Calculated properties

When Ir2AlSi (Fm-3m, #225) is calculated with RPA@r2SCAN, the energy of formation is -0.53 eV/atom.
We ran RPA@r2SCAN on Sn3ZnO4 (Amm2, #38) and found that its energy of formation is -1.36 eV/atom.